Computed values

Ga4SnO8 (space group C2/m, No. 12) was studied in r2SCAN+rVV10, where its work of adhesion to Ni(111) by r2SCAN+rVV10 equals 0.85 J/m².
TaNbC2 (space group R-3m, No. 166) was studied in r2SCAN+rVV10, where its work of adhesion to Ni(111) by r2SCAN+rVV10 equals 3.32 J/m², its energy of the interface with Ni(111) by r2SCAN+rVV10 equals 1.13 J/m² and its wetting ratio with Ni(111) by r2SCAN+rVV10 equals 0.67.